Simulation summary

## LuSF [R-3m], +2.25% shear strain between [0001] and [11-20]
r2SCAN+D3(BJ)-ATM results
remark: doubtful
mean electron effective mass: 0.54 m_e

## monoclinic LiBiO2 (lithium bismuth oxide) [P21/m, no. 11]
EV93 results
mean electronic relative permittivity: 4.662
long-wavelength refractive index (mean over directions): 2.159